Simulation summary

Task: estimate the r2SCAN result for TlTaS3 (P6_3mc).
Answer: magnetic moment 0.00 μB per atom

Task: estimate the r2SCAN result for TaVNi2B6 (Amm2).
Answer: magnetic moment 0.00 μB per atom

Q: What does r2SCAN give for Tl3TcO5 (Pmma)?
A: The magnetic moment is 0.00 μB per atom.

Q: What does r2SCAN give for LaYPdTe2S (Cmcm)?
A: The magnetic moment is 0.00 μB per atom.

Task: estimate the r2SCAN result for FeGa4N5 (C2).
Answer: magnetic moment 0.00 μB per atom

Q: What does r2SCAN+U give for K2Fe(SO4)F2 (P2_1/m)?
A: The magnetic moment is 0.00 μB per atom.

Q: What does r2SCAN give for Hf4Ir7Ge6 (Im-3m)?
A: The magnetic moment is 0.00 μB per atom.

Task: estimate the PBEsol result for PbGe2O6 (P-31m).
Answer: magnetic moment 0.00 μB per atom

Task: estimate the r2SCAN result for Al2TeO6 (P42/mnm).
Answer: magnetic moment 0.00 μB per atom

Task: estimate the r2SCAN+U+rVV10 result for RbCrCl3 (P2_1/c).
Answer: magnetic moment 0.00 μB per atom

Task: estimate the r2SCAN result for dimanganese arsenide (Mn2As) (P4/nmm) (remark: the magnetic order is undecided).
Answer: magnetic moment 0.00 μB per atom

Task: estimate the r2SCAN result for BaGeB2O6 (P1).
Answer: magnetic moment 0.00 μB per atom

Q: What does r2SCAN give for CsCuF3 (Cmcm) (remark: the magnetic order is undecided)?
A: The magnetic moment is 0.20 μB per atom.

Task: estimate the r2SCAN result for LiBC2 (C2/m).
Answer: magnetic moment 0.00 μB per atom

Task: estimate the r2SCAN+rVV10 result for KMnTaCl7 (P42/mmc).
Answer: magnetic moment 0.00 μB per atom

Task: estimate the r2SCAN+rVV10 result for Rb2ThBr6 (P2_1/c).
Answer: magnetic moment 0.00 μB per atom

Task: estimate the r2SCAN result for Ca2MnNi3 (R-3m).
Answer: magnetic moment 0.71 μB per atom

Task: estimate the r2SCAN result for Hf3Ti2Ir3Cu (P63/mcm).
Answer: magnetic moment 0.00 μB per atom

Q: What does r2SCAN give for alpha-rubidium azide?
A: The magnetic moment is 0.00 μB per atom.

Task: estimate the HSE06 result for MgZrN2 (I4_1/amd).
Answer: magnetic moment 0.00 μB per atom

Task: estimate the r2SCAN+rVV10 result for calcium perchlorate (Ca(ClO4)2) (Fddd).
Answer: magnetic moment 0.00 μB per atom

Q: What does PBE give for Ti6GaSn (P-6m2)?
A: The magnetic moment is 0.00 μB per atom.

Q: What does r2SCAN give for CaIr4Ge4 (I422)?
A: The magnetic moment is 0.00 μB per atom.

Q: What does PBE give for stannite Cu2CdSnS4 (I-42m)?
A: The magnetic moment is 0.00 μB per atom.

Task: estimate the r2SCAN+rVV10 result for Cs2AuInBr6 (I4/mmm).
Answer: magnetic moment 0.00 μB per atom

Task: estimate the r2SCANh result for SrAlSiH (P3m1).
Answer: magnetic moment 0.00 μB per atom

Q: What does r2SCAN give for Ta3Cr3BP2 (P-62m)?
A: The magnetic moment is 0.00 μB per atom.

Q: What does r2SCAN+rVV10 give for CsHgI3 (Pnma)?
A: The magnetic moment is 0.00 μB per atom.

Q: What does r2SCAN give for CuIrS3 (P3m1)?
A: The magnetic moment is 0.00 μB per atom.

Task: estimate the PBEsol result for Ag2ReO4 (P3m1).
Answer: magnetic moment 0.00 μB per atom

Q: What does r2SCAN+rVV10 give for rock salt europium monoselenide?
A: The magnetic moment is 3.50 μB per atom.
Experiment gives it a saturation moment per atom of 3.35 μB (0 K).

Q: What does r2SCAN give for RaTiO3 (P6_3/mmc)?
A: The magnetic moment is 0.00 μB per atom.